When the protonolysis reaction MoBr4 + CH3CH(CH3)OH → Mo(CH3CH(CH3)O)Br3 + HBr in the gas phase is calculated with transition-state theory with Eckart tunneling on ωB97M-V//ωB97X-D3(BJ) (remark: this method missed its lab check on rates), the log₁₀ reaction probability per collision (100 °C, high-pressure limit) is -5.1, the log₁₀ reaction probability per collision (200 °C, high-pressure limit) is -5.2, the log₁₀ reaction probability per collision (300 °C, high-pressure limit) is -5.2 and the log₁₀ reaction probability per collision (400 °C, high-pressure limit) is -5.2.
When the gas-phase protolysis MoH2(EtCp)2 + CH3OH → MoH2(CH3O)(EtCp) + EtCpH (EtCpH: 1-ethylcyclopentadiene) is calculated with transition-state theory with Eckart tunneling on ωB97M-V//ωB97X-D3(BJ) (remark: this method missed its lab check on rates; part of the path wasn't followed, so the barrier may be higher), the log₁₀ reaction probability per collision (100 °C, high-pressure limit) is -29.1, the log₁₀ reaction probability per collision (200 °C, high-pressure limit) is -24.3, the log₁₀ reaction probability per collision (300 °C, high-pressure limit) is -21.2 and the log₁₀ reaction probability per collision (400 °C, high-pressure limit) is -18.9.
We ran transition-state theory with Eckart tunneling on ωB97M-V//ωB97X-D3(BJ) on the gas-phase protolysis Ta(NH2)2Br3 + NH3 → Ta(NH2)3Br2 + HBr (remark: this method missed its lab check on rates) and found that its log₁₀ reaction probability per collision (100 °C, high-pressure limit) is -8.9, its log₁₀ reaction probability per collision (200 °C, high-pressure limit) is -8.0, its log₁₀ reaction probability per collision (300 °C, high-pressure limit) is -7.4 and its log₁₀ reaction probability per collision (400 °C, high-pressure limit) is -6.9.
We ran transition-state theory with Eckart tunneling on ωB97M-V//ωB97X-D3(BJ) on the gas-phase reaction Cu(Me-amd) + H → Cu(CH3NC(CH2)NCH3) + H2 (Me-amd: N,N'-dimethylacetamidinate) (remark: not checked against measurements) and found that its log₁₀ reaction probability per collision (100 °C, high-pressure limit) is -6.6, its log₁₀ reaction probability per collision (200 °C, high-pressure limit) is -5.8, its log₁₀ reaction probability per collision (300 °C, high-pressure limit) is -5.3 and its log₁₀ reaction probability per collision (400 °C, high-pressure limit) is -4.8.
When the gas-phase reaction HfCpCl3 + cyclo[OSiH2OSiH2OSiH2] → Hf(OSiH2OSiH2OSiH2(cyclo[CHCHCHCHCH]))Cl3 (second reactant: a molecular model of a siloxane ring of three Si; surface modeled: silica) is calculated with transition-state theory with Eckart tunneling on ωB97M-V//ωB97X-D3(BJ) (remark: not checked against measurements; another of the model's groups binds in the highest saddle, which may lie too low), the log₁₀ reaction probability per collision (100 °C, high-pressure limit) is -28.1, the log₁₀ reaction probability per collision (200 °C, high-pressure limit) is -23.6, the log₁₀ reaction probability per collision (300 °C, high-pressure limit) is -20.6 and the log₁₀ reaction probability per collision (400 °C, high-pressure limit) is -18.5.
When the gas-phase ligand exchange SiH2Br2 + AlH3 → SiH3Br + AlH2Br is calculated with transition-state theory with Eckart tunneling on ωB97M-V//ωB97X-D3(BJ) (remark: not checked against measurements; overstated, as the saddle lies below the reactants), the log₁₀ reaction probability per collision (100 °C, high-pressure limit) is -4.7, the log₁₀ reaction probability per collision (200 °C, high-pressure limit) is -4.6, the log₁₀ reaction probability per collision (300 °C, high-pressure limit) is -4.5 and the log₁₀ reaction probability per collision (400 °C, high-pressure limit) is -4.4.
We ran transition-state theory with Eckart tunneling on ωB97M-V//ωB97X-D3(BJ) on the vapor-phase conversion of Ta(CH3)3Cl2 and CH3 into Ta(CH2)(CH3)2Cl2 and CH4 by an abstraction mechanism (remark: not checked against measurements) and found that its log₁₀ reaction probability per collision (100 °C, high-pressure limit) is -8.0, its log₁₀ reaction probability per collision (200 °C, high-pressure limit) is -7.2, its log₁₀ reaction probability per collision (300 °C, high-pressure limit) is -6.6 and its log₁₀ reaction probability per collision (400 °C, high-pressure limit) is -6.1.
We ran transition-state theory with Eckart tunneling on ωB97M-V//ωB97X-D3(BJ) on the protonolysis reaction SnCl4 + CH3C(O)OH → Sn(CH3C(O)O)Cl3 + HCl in the gas phase (remark: this method missed its lab check on rates) and found that its log₁₀ reaction probability per collision (100 °C, high-pressure limit) is -10.6, its log₁₀ reaction probability per collision (200 °C, high-pressure limit) is -9.5, its log₁₀ reaction probability per collision (300 °C, high-pressure limit) is -8.7 and its log₁₀ reaction probability per collision (400 °C, high-pressure limit) is -8.1.
We ran transition-state theory with Eckart tunneling on ωB97M-V//ωB97X-D3(BJ) on the gas-phase proton-transfer reaction SiCl(CH3)3 + HBr → SiBr(CH3)3 + HCl (remark: this method missed its lab check on rates) and found that its log₁₀ reaction probability per collision (100 °C, high-pressure limit) is -24.4, its log₁₀ reaction probability per collision (200 °C, high-pressure limit) is -20.0, its log₁₀ reaction probability per collision (300 °C, high-pressure limit) is -17.2 and its log₁₀ reaction probability per collision (400 °C, high-pressure limit) is -15.1.
When the gas-phase protolysis ZrCl3I + HI → ZrCl2I2 + HCl is calculated with transition-state theory with Eckart tunneling on ωB97M-V//ωB97X-D3(BJ) (remark: this method missed its lab check on rates), the log₁₀ reaction probability per collision (100 °C, high-pressure limit) is -9.7, the log₁₀ reaction probability per collision (200 °C, high-pressure limit) is -8.4, the log₁₀ reaction probability per collision (300 °C, high-pressure limit) is -7.5 and the log₁₀ reaction probability per collision (400 °C, high-pressure limit) is -6.9.
When the gas-phase silylation MoH2Cp2 + Si2Cl6 → MoH(SiCl3)Cp2 + SiHCl3 is calculated with transition-state theory with Eckart tunneling on ωB97M-V//ωB97X-D3(BJ) (remark: not checked against measurements; part of the path wasn't followed, so the barrier may be higher), the log₁₀ reaction probability per collision (100 °C, high-pressure limit) is -18.4, the log₁₀ reaction probability per collision (200 °C, high-pressure limit) is -15.9, the log₁₀ reaction probability per collision (300 °C, high-pressure limit) is -14.3 and the log₁₀ reaction probability per collision (400 °C, high-pressure limit) is -13.1.
We ran transition-state theory with Eckart tunneling on ωB97M-V//ωB97X-D3(BJ) on the gas-phase proton-transfer reaction TaI5 + PH3 → Ta(PH2)I4 + HI (remark: this method missed its lab check on rates) and found that its log₁₀ reaction probability per collision (100 °C, high-pressure limit) is -14.5, its log₁₀ reaction probability per collision (200 °C, high-pressure limit) is -12.3, its log₁₀ reaction probability per collision (300 °C, high-pressure limit) is -10.9 and its log₁₀ reaction probability per collision (400 °C, high-pressure limit) is -9.8.
When the ligand-exchange pathway from Rh(CH2CHCH2)(CO)2 + In(CH3)3 to Rh(CH3)(CO)2 + In(CH2CHCH2)(CH3)2 in the gas phase is calculated with transition-state theory with Eckart tunneling on ωB97M-V//ωB97X-D3(BJ) (remark: not checked against measurements; in ωB97M-V at 300 °C it's limited by the products' separation, so only an upper bound), the log₁₀ reaction probability per collision (100 °C, high-pressure limit) is -20.7, the log₁₀ reaction probability per collision (200 °C, high-pressure limit) is -16.1, the log₁₀ reaction probability per collision (300 °C, high-pressure limit) is -13.1 and the log₁₀ reaction probability per collision (400 °C, high-pressure limit) is -11.1.
We ran transition-state theory with Eckart tunneling on ωB97M-V//ωB97X-D3(BJ) on the homogeneous gas reaction Ga(C2H5)3 + Cl → Ga(CH3CH)(C2H5)2 + HCl (abstraction by Cl) (remark: in ωB97M-V at 300 °C it's limited by collisions, so only an upper bound; overstated, as the saddle lies below the reactants; the pair may be trapped as a complex) and found that its log₁₀ reaction probability per collision (100 °C, high-pressure limit) is 0.0, its log₁₀ reaction probability per collision (200 °C, high-pressure limit) is 0.0, its log₁₀ reaction probability per collision (300 °C, high-pressure limit) is 0.0 and its log₁₀ reaction probability per collision (400 °C, high-pressure limit) is 0.0.
When the ligand-exchange pathway from Mo(CH3)F5 + Al(CH3)3 to Mo(CH3)2F4 + Al(CH3)2F in the gas phase is calculated with transition-state theory with Eckart tunneling on ωB97M-V//ωB97X-D3(BJ) (ωB97X-V for some structures) (remark: not checked against measurements; overstated, as the saddle lies below the reactants), the log₁₀ reaction probability per collision (100 °C, high-pressure limit) is -1.5, the log₁₀ reaction probability per collision (200 °C, high-pressure limit) is -2.4, the log₁₀ reaction probability per collision (300 °C, high-pressure limit) is -3.0 and the log₁₀ reaction probability per collision (400 °C, high-pressure limit) is -3.4.
When the gas-phase proton-transfer reaction Ta(CH3O)4(NH2) + NH3 → Ta(CH3O)3(NH2)2 + CH3OH is calculated with transition-state theory with Eckart tunneling on ωB97M-V//ωB97X-D3(BJ) (remark: this method missed its lab check on rates), the log₁₀ reaction probability per collision (100 °C, high-pressure limit) is -8.2, the log₁₀ reaction probability per collision (200 °C, high-pressure limit) is -7.5, the log₁₀ reaction probability per collision (300 °C, high-pressure limit) is -7.1 and the log₁₀ reaction probability per collision (400 °C, high-pressure limit) is -6.8.
When the ligand-exchange pathway from NbI5 + BCl3 to NbClI4 + BCl2I in the gas phase is calculated with transition-state theory with Eckart tunneling on ωB97M-V//ωB97X-D3(BJ) (remark: not checked against measurements), the log₁₀ reaction probability per collision (100 °C, high-pressure limit) is -8.6, the log₁₀ reaction probability per collision (200 °C, high-pressure limit) is -8.0, the log₁₀ reaction probability per collision (300 °C, high-pressure limit) is -7.5 and the log₁₀ reaction probability per collision (400 °C, high-pressure limit) is -7.2.
We ran transition-state theory with Eckart tunneling on ωB97M-V//ωB97X-D3(BJ) on the gas-phase proton-transfer reaction Ti(CH3)Cl3 + HI → Ti(CH3)Cl2I + HCl (remark: this method missed its lab check on rates) and found that its log₁₀ reaction probability per collision (100 °C, high-pressure limit) is -12.7, its log₁₀ reaction probability per collision (200 °C, high-pressure limit) is -10.8, its log₁₀ reaction probability per collision (300 °C, high-pressure limit) is -9.5 and its log₁₀ reaction probability per collision (400 °C, high-pressure limit) is -8.5.
When the gas-phase proton-transfer reaction Hf(CH3O)(NH2)3 + NH3 → Hf(NH2)4 + CH3OH is calculated with transition-state theory with Eckart tunneling on ωB97M-V//ωB97X-D3(BJ) (remark: this method missed its lab check on rates), the log₁₀ reaction probability per collision (100 °C, high-pressure limit) is -10.4, the log₁₀ reaction probability per collision (200 °C, high-pressure limit) is -8.8, the log₁₀ reaction probability per collision (300 °C, high-pressure limit) is -8.0 and the log₁₀ reaction probability per collision (400 °C, high-pressure limit) is -7.4.
We ran transition-state theory with Eckart tunneling on ωB97M-V//ωB97X-D3(BJ) on the oxidative addition reaction RhCl3 + GeH4 → RhH(GeH3)Cl3 in the gas phase (remark: this method missed its lab check on rates; a ground state's spin is unsure; part of the path wasn't followed, so the barrier may be higher; overstated, as the saddle lies below the reactants; may be far slower at low pressure) and found that its log₁₀ reaction probability per collision (100 °C, high-pressure limit) is -0.2, its log₁₀ reaction probability per collision (200 °C, high-pressure limit) is -0.7, its log₁₀ reaction probability per collision (300 °C, high-pressure limit) is -1.2 and its log₁₀ reaction probability per collision (400 °C, high-pressure limit) is -1.6.
We ran transition-state theory with Eckart tunneling on ωB97M-V//ωB97X-D3(BJ) on the ligand-exchange pathway from WBr5 + TiCl4 to WBr4Cl + TiBrCl3 in the gas phase (remark: not checked against measurements; overstated, as the saddle lies below the reactants; strong spin-orbit coupling is left out) and found that its log₁₀ reaction probability per collision (100 °C, high-pressure limit) is -4.8, its log₁₀ reaction probability per collision (200 °C, high-pressure limit) is -5.2, its log₁₀ reaction probability per collision (300 °C, high-pressure limit) is -5.4 and its log₁₀ reaction probability per collision (400 °C, high-pressure limit) is -5.6.
We ran transition-state theory with Eckart tunneling on ωB97M-V//ωB97X-D3(BJ) (ωB97X-V for some structures) on the gas-phase reaction MoO2Br2 + Si(NH2)4 → MoO2(NH2)Br + SiBr(NH2)3 (second reactant: a molecular model of an amino group; surface modeled: silicon nitride) (remark: not checked against measurements; the pair has a much lower bound form, so the molecule may stay on the site instead; another of the model's groups binds in the highest saddle, which may lie too low; a lower saddle may exist; overstated, as the saddle lies below the reactants) and found that its log₁₀ reaction probability per collision (100 °C, high-pressure limit) is -6.1, its log₁₀ reaction probability per collision (200 °C, high-pressure limit) is -6.4, its log₁₀ reaction probability per collision (300 °C, high-pressure limit) is -6.5 and its log₁₀ reaction probability per collision (400 °C, high-pressure limit) is -6.6.
When the gas-phase ligand exchange Ru(CH3)Cp(CO)2 + SiH3N(CH3)2 → Ru(N(CH3)2)Cp(CO)2 + SiH3CH3 is calculated with transition-state theory with Eckart tunneling on ωB97M-V//ωB97X-D3(BJ) (remark: not checked against measurements), the log₁₀ reaction probability per collision (100 °C, high-pressure limit) is -41.9, the log₁₀ reaction probability per collision (200 °C, high-pressure limit) is -34.6, the log₁₀ reaction probability per collision (300 °C, high-pressure limit) is -29.8 and the log₁₀ reaction probability per collision (400 °C, high-pressure limit) is -26.4.
We ran transition-state theory with Eckart tunneling on ωB97M-V//ωB97X-D3(BJ) on the gas-phase reaction Ti(N(CH3)2)4 + SiH3NHSiH3 → Ti(N(SiH3)2)(N(CH3)2)3 + HN(CH3)2 (second reactant: a molecular model of an imide bridge; surface modeled: silicon nitride) (remark: not checked against measurements; one step's saddle wasn't found in DFT) and found that its log₁₀ reaction probability per collision (100 °C, high-pressure limit) is -12.2, its log₁₀ reaction probability per collision (200 °C, high-pressure limit) is -11.1, its log₁₀ reaction probability per collision (300 °C, high-pressure limit) is -10.3 and its log₁₀ reaction probability per collision (400 °C, high-pressure limit) is -9.7.